Crystal  Theory  Theoretical excess of the least direct gap over the band gap, by the optimally tuned hybrid [eV]
La3Lu2Ga3O12 garnet  an optimally tuned hybrid (PBE-based, with a spin-orbit correction)  0.00